First-principles data

Within r2SCAN, CsBiF₆ [R3̄] is found to have a Cs root mean square displacement (1D RMSD) at 0 K of 0.051 Å, a Bi root mean square displacement (1D RMSD) at 0 K of 0.040 Å and a F root mean square displacement (1D RMSD) at 0 K of 0.080 Å.

Within r²SCAN+SOC, electrons in Ag2HgGeSe2S2 [Fmm2] (remark: The undoped crystal's own electrons and holes change the coefficient by 10 μV/K or more up to 10¹⁸ per cm³ at 600 K and up to 10¹⁹ at 900 K, and the second set's often at heavier doping and lower temperature too. Those values hang on the gap, and on giving electrons and holes the same relaxation time. r2SCAN usually makes a gap too narrow. HSE06 gives these bands a gap of 0.82 eV) is found to have a highest power factor normalised by the relaxation time at 300 K of 0.94 ×10¹⁰ W/(m K² s), a highest power factor normalised by the relaxation time at 600 K of 3.0 ×10¹⁰ W/(m K² s) and a highest power factor normalised by the relaxation time at 900 K of 7.9 ×10¹⁰ W/(m K² s).

Within r2SCAN, Ba₂Mg₃H₁₀ [C2/m] (temperature: 600 K) is found to have a lattice contribution to the thermal conductivity of 2.2 W m⁻¹ K⁻¹, a lattice thermal conductivity κ_pure of isotopically pure material of 2.3 W m⁻¹ K⁻¹, a lattice thermal conductivity at a grain size of 100 nm of 1.9 W m⁻¹ K⁻¹, a thermal diffusivity due to phonons of 0.87 mm²/s, an isochoric heat capacity per unit volume of 2.55 MJ/(m³ K) and a heat-capacity-weighted relative anharmonic linewidth (% of phonon frequency) of 7.5.

Within HSE06+SOC, hole carriers in TiSe₃ [P2₁/m] is found to have a highest power factor normalised by the relaxation time at 300 K of 5.6 ×10¹⁰ W/(m K² s), a highest power factor normalised by the relaxation time at 600 K of 17 ×10¹⁰ W/(m K² s) and a highest power factor normalised by the relaxation time at 900 K of 31 ×10¹⁰ W/(m K² s).

Within r2SCAN, Bi3CuO6 [Cmc21] is found to have a closest Cu–O contact distance of 1.86 Å and a closest Bi–O contact distance of 2.16 Å.

InGaAsP [R3m] (temperature: 300 K) was studied in r²SCAN+rVV10, where its lattice contribution to the thermal conductivity equals 22 W m⁻¹ K⁻¹, its lattice thermal conductivity κ_pure of isotopically pure material equals 22 W m⁻¹ K⁻¹, its lattice thermal conductivity at a grain size of 100 nm equals 8.3 W m⁻¹ K⁻¹, its thermal diffusivity due to phonons equals 14 mm²/s, its isochoric heat capacity per unit volume equals 1.59 MJ/(m³ K) and its heat-capacity-weighted relative anharmonic linewidth (% of phonon frequency) equals 1.0.

Within r²SCAN+U and HSE06, MgCoF₆ [P3̄1c] is found to have a static dielectric constant κ of 6.

Hole carriers in Ruddlesden–Popper NaPrTiO₄ was studied in r²SCAN+SOC, where its thermopower at 300 K for a doping level of 1e+18 cm⁻³ equals 764 μV K⁻¹, its thermopower at 300 K for a doping level of 1e+19 cm⁻³ equals 566 μV K⁻¹, its thermopower at 300 K for a doping level of 1e+20 cm⁻³ equals 369 μV K⁻¹ and its thermopower at 300 K for a doping level of 1e+21 cm⁻³ equals 178 μV K⁻¹.

Within r²SCAN+SOC, CuHg2BSe4 [I-4] (remark: The undoped crystal's own electrons and holes change the coefficient by 10 μV/K or more up to 10¹⁹ per cm³ at 300 K, up to 10²⁰ at 600 K and up to 10²⁰ at 900 K, and the second set's often at heavier doping and lower temperature too. Those values, of which some even have their sign reversed, hang on the gap, and on giving electrons and holes the same relaxation time. r2SCAN usually makes a gap too narrow) is found to have a Seebeck coefficient Sa of the undoped material at 300 K of -92 μV K⁻¹, a Seebeck coefficient Sa of the undoped material at 600 K of -87 μV K⁻¹, a Seebeck coefficient Sa of the undoped material at 900 K of -109 μV K⁻¹, an intrinsic Seebeck coefficient along the c axis at 300 K of -67 μV K⁻¹, an intrinsic Seebeck coefficient along the c axis at 600 K of -50 μV K⁻¹ and an intrinsic Seebeck coefficient along the c axis at 900 K of -26 μV K⁻¹.

Within r²SCAN+SOC, CB electrons in diopside (CaMgSi₂O₆) [C2/c] is found to have a thermopower at 600 K for a doping level of 1e+18 cm⁻³ of -483 μV K⁻¹, a thermopower at 600 K for a doping level of 1e+19 cm⁻³ of -288 μV K⁻¹ and a thermopower at 600 K for a doping level of 1e+20 cm⁻³ of -116 μV K⁻¹.

Bi₂O₂(SO₃) [P1] was studied in r2SCAN, where its refractive index n for polarisation along θ = 29° from z, φ = 25° from x equals 2.163, its refractive index n for polarisation along θ = 88° from z, φ = 119° from x equals 2.277 and its refractive index n for polarisation along θ = 61° from z, φ = −150° from x equals 2.332.

CB electrons in AlZrSbO₆ [P4₂nm] was studied in HSE06+SOC, where its thermopower at 900 K for a doping level of 1e+18 cm⁻³ equals -660 μV K⁻¹, its thermopower at 900 K for a doping level of 1e+19 cm⁻³ equals -463 μV K⁻¹, its thermopower at 900 K for a doping level of 1e+20 cm⁻³ equals -271 μV K⁻¹ and its thermopower at 900 K for a doping level of 1e+21 cm⁻³ equals -118 μV K⁻¹.

In the lab, In2O3 (Ia-3) shows an electronic permittivity of 4.08 (single crystal). Within r2SCAN, bixbyite In2O3 [Ia-3] is found to have a frequency of the strongest Raman-active phonon of 304 cm⁻¹, a strongest Raman peak area as % of total spectral area of 26, a Raman efficiency dS/dΩ of the most intense line of 38 ×10⁻⁹ per cm per sr, a total Raman efficiency S_tot of 140 ×10⁻⁹ per cm per sr and an average high-frequency dielectric constant ε∞ of 4.32.

Within r2SCAN, HfNiSn half-Heusler (temperature: 600 K) is found to have a median mean free path of heat-carrying phonons of 32 nm, a median heat-carrier speed of 2.6 km s⁻¹ and a median relaxation time τ of the heat carriers of 10 ps.

Hole carriers in Sr₂CaS₃ [P3̄m1] was studied in HSE06+SOC, where its thermopower at 300 K for a doping level of 1e+18 cm⁻³ equals 525 μV K⁻¹, its thermopower at 300 K for a doping level of 1e+19 cm⁻³ equals 330 μV K⁻¹, its thermopower at 300 K for a doping level of 1e+20 cm⁻³ equals 157 μV K⁻¹ and its thermopower at 300 K for a doping level of 1e+21 cm⁻³ equals 54 μV K⁻¹.

Within r²SCAN+SOC, holes in CaAl2Ge2O8 [P-3] (remark: The holes are so heavy that they may hop rather than move in bands, which the calculation assumes) is found to have a highest power factor normalised by the relaxation time at 300 K of 7.8 ×10¹⁰ W/(m K² s), a highest power factor normalised by the relaxation time at 600 K of 8.3 ×10¹⁰ W/(m K² s) and a highest power factor normalised by the relaxation time at 900 K of 9.8 ×10¹⁰ W/(m K² s).